Simulation summary

compound	symmetry	case	method	remark	calculated band gap [eV]
BaFe2Si2 (1 0 1)	No. 139	3.8 Å slab	PBEsol+DMFT	-	0.0
LaNiCuAl2 (1 0 0)	No. 129	8.4 Å slab	optB86b-vdW	-	0.0
Ba2Sr7 (0001)	No. 164	12.3 Å slab	HISS	-	0.0
TlSbO4	No. 65	-	HSE03	-	0.8
MgRhCuSn (1 1 0)	No. 216	8.9 Å slab	DFT-HSE06	-	0.0
zircon terbium vanadate	-	-	DFT-HSE06	-	3.2
NaNiO2 (sodium nickelate)	No. 14	(0 1 0) surface plane, 9.0 Å slab	r2SCAN+rVV10	-	0.3
NaBGeO4	I-4	(100) surface, 7.2 Å film	DFT-HSE06	-	4.4
WMo2Cr	No. 99	-	DFT-PBEsol	-	0.0
La6Co2Pd	-	(11-20)-oriented film, ~14 Å slab cut parallel to the {10-10} planes of the hexagonal parent structure	MVS	-	0.0
Sc2RuIr	Fm-3m	(110) surface, 4.5 Å film	DFT-HSE06	-	0.0
Ba5CaMg4 (1 0 1)	No. 123	16.7 Å slab	DFT-r2SCAN	-	0.0
Fr2Na3I5 (0 1 0)	No. 12	9.9 Å slab	DFT-HSE06	-	3.9
CoSn2 (cobalt distannide)	No. 140	-	DFT-r2SCAN	-	0.0
La2Fe2O3S2	I4/mmm	(100) surface, 7.9 Å film	DFT-HSE06	doubtful: the run may have ended in a false, metastable or unconverged electronic or spin state	0.0
W5Ag3 (0 1 0)	No. 71	11.3 Å slab	DFT-PBEsol	-	0.0
Ba2Ag2AsSb (11-20)	No. 187	4.7 Å slab	HISS	-	1.5
Pt2Pd3Cu	No. 123	-	DFT-PBEsol	-	0.0
NiAsS	Pca21	(100) surface, 8.4 Å film	DFT-HSE06	-	0.0
Rh4Pt5Zn	No. 123	-	HISS	-	0.0
Mg2Rh	No. 63	-	DFT (LDA)	-	0.0
TeSe2O6	No. 14	-	DFT-HSE06	-	2.8
Ge5Si (1 0 0)	No. 12	slab thickness 11.9 Å, H-passivated	DFT-HSE06	-	1.5
Al3BAs4	No. 8	-	evGW0@r2SCAN	-	1.7